First-principles data

Calculations on the (110) surface of PbBi (space group P4/mmm) (9.8 Å film) with GGA-PBE (remark: doubtful: it includes the strain energy of another functional's geometry) yield a surface energy of 0.30 J/m².
Calculations on a (11-20)-oriented surface of PtSrAs (space group No. 194) (8.6 Å thick) with revPBE (remark: doubtful: it includes the strain energy of another functional's geometry) yield a surface energy of 0.83 J/m².
Calculations on the (100) surface of TaNbO5 (space group Pmn21) (9.6 Å film) with GGA-PBE (remark: doubtful: it includes the strain energy of another functional's geometry) yield a surface energy of 0.68 J/m².
Calculations on the (11-20) surface of Cd2Zn2SeTe3 (space group R3m) (4.4 Å film) with SevenNet-l3i5 (machine-learned potential) yield a surface energy of 0.16 J/m².
Calculations on a (110)-oriented surface of SnZnNiFe (space group No. 99) (6.4 Å thick) with WC (remark: doubtful: it includes the strain energy of another functional's geometry) yield a surface energy of 1.23 J/m².
With SevenNet-0 (machine-learned potential), we obtain for a (11-20)-oriented surface of ZnMg3O4 (space group No. 166) (4.5 Å thick) a surface energy of 2.13 J/m².
In experiments on Al2O3 (phase not stated), the mean surface energy is 0.905 J/m² (polycrystal). Calculations on the (110) surface of θ-Al2O3 (space group C2/m) (5.7 Å film) with GGA-PBEsol yield a surface energy of 1.57 J/m².
Calculations on the (100) surface of Al2Cd (space group I4/mmm) (10.6 Å film) with PET-OMAD-S (machine-learned potential) yield a surface energy of 0.82 J/m².
With MACE-MPA-0 (machine-learned potential), we obtain for a (11-20)-oriented surface of BiAl4As2Sb (space group No. 160) (6.4 Å thick) a surface energy of 0.43 J/m².
With MACE-MPA-0 (machine-learned potential), we obtain for the (001) surface of PdSi (space group P213) (7.3 Å film) a surface energy of 0.74 J/m².
Calculations on the (010) surface of CoPtSi2 (space group Pmc21) (17.7 Å film) with GGA-PBEsol yield a surface energy of 2.35 J/m².
With GGA-PBE, we obtain for a (100)-oriented surface of orthorhombic rhodium germanide (8.5 Å thick) (remark: doubtful: it includes the strain energy of another functional's geometry) a surface energy of 1.92 J/m².